- interstitial H near the interface of SiO2 on Si(111), 0.8 Å into the Si from interface 1, bonded to 2 Si at charge +1, bonded to 1 Si at charge -1: r2SCAN (remark: one site in one model; a metastable level in HSE06; the same calculation in HSE06 missed its lab check) E(+1/0) − E_V, with E_V of Si 0.75 eV
- O-vacancy–F complex near the interface of HfO2 on SiO2 on Si(001) (model 2), interface 1 (SiO2 on the upper Si(001) face), 0.0 Å into the Si: HSE06 (remark: one site in one model; a metastable level; this method missed its lab check) E(+1/0) − E_V, with E_V of Si 1.03 eV, E(0/-1) − E_V, with E_V of Si 0.61 eV